{"compound": "atomic Cl adsorbed on bare diamond(100), with symmetric dimers (2×1)", "system": "surface coverage 0.99 /nm²", "method": "r²SCAN+rVV10", "surface deformation energy [eV]": 0.35, "adsorbate-surface interaction energy E_int at the adsorbed geometry [eV]": -3.68}
{"compound": "EtOH adsorbed on GaAs(110), with one OH on each top Ga and one H on each top As", "system": "molecular adsorption, coverage 0.74 nm⁻²", "method": "r²SCAN+rVV10", "remark": "the surface is metastable, as it has a lower form", "surface deformation energy [eV]": 0.07, "E_def(adsorbate) [eV]": 0.02, "adsorbate-surface interaction energy E_int at the adsorbed geometry [eV]": -0.93, "non-local dispersion part of the adsorption energy [eV]": -0.19}
{"compound": "CF2 adsorbate on monoclinic ZrO2(001) bearing 7.5 bridging F per nm² from fluorination", "system": "molecular adsorption, coverage 0.93 nm⁻²", "method": "r²SCAN+rVV10", "surface deformation energy [eV]": 1.12, "E_def(adsorbate) [eV]": 0.43, "adsorbate-surface interaction energy E_int at the adsorbed geometry [eV]": -2.98, "non-local dispersion part of the adsorption energy [eV]": -0.23, "adsorption ΔZPE [eV]": 0.10, "highest harmonic wavenumber of the adsorbate [1/cm]": 1214}
{"compound": "Zr(NMe2)4 adsorbed on fluorinated bixbyite Y2O3(111), with 3.1 bridging F per nm²", "system": "molecular adsorption, coverage 0.52 nm⁻²", "method": "r²SCAN+rVV10", "surface deformation energy [eV]": 0.45, "E_def(adsorbate) [eV]": 1.16, "adsorbate-surface interaction energy E_int at the adsorbed geometry [eV]": -4.34, "non-local dispersion part of the adsorption energy [eV]": -0.95}
{"compound": "HNMe2 adsorbed on β-Si3N4(10-10) with 4.5 NH2 and 4.5 NH per nm²", "system": "coverage 0.76 per nm², intact", "method": "r²SCAN+rVV10", "surface deformation energy [eV]": 0.15, "E_def(adsorbate) [eV]": 0.00, "adsorbate-surface interaction energy E_int at the adsorbed geometry [eV]": -0.72, "non-local dispersion part of the adsorption energy [eV]": -0.26}
{"compound": "EtOH adsorbed on Ge(111), with one Cl on each top Ge atom", "system": "molecular adsorption, coverage 0.80 nm⁻²", "method": "r²SCAN+rVV10", "surface deformation energy [eV]": 0.00, "E_def(adsorbate) [eV]": 0.00, "adsorbate-surface interaction energy E_int at the adsorbed geometry [eV]": -0.24, "non-local dispersion part of the adsorption energy [eV]": -0.14}
{"compound": "GaMe3 adsorbed on bare anatase TiO2(001)", "system": "molecular adsorption, coverage 0.78 nm⁻²", "method": "r²SCAN+rVV10", "remark": "partly dissociated, with a bond stretched by over 18%; the real surface's reconstruction is left out; the surface is metastable, as it has a lower form; a bond of the surface opens", "surface deformation energy [eV]": 1.33, "E_def(adsorbate) [eV]": 2.38, "adsorbate-surface interaction energy E_int at the adsorbed geometry [eV]": -5.49, "non-local dispersion part of the adsorption energy [eV]": -0.26}
{"compound": "SF6 adsorbed on GaN(0001), with NH2 on three in four of the top Ga atoms and NH3 on the rest", "system": "coverage 0.95 per nm², intact", "method": "r²SCAN+rVV10", "remark": "the slab has an unscreened polarization field", "surface deformation energy [eV]": 0.00, "E_def(adsorbate) [eV]": 0.00, "adsorbate-surface interaction energy E_int at the adsorbed geometry [eV]": -0.25, "non-local dispersion part of the adsorption energy [eV]": -0.19}